Formula, Space group, Case, Theory, Surface energy [J/m²]
monoclinic Pd-Cu-Ag-Au compound Pd3Cu22Ag2Au9, No. 12, (001) slab, r2SCAN, 0.80
rhombohedral Ag3ScSb2S6, No. 146, (11-23) slab, r²SCAN+rVV10, 0.43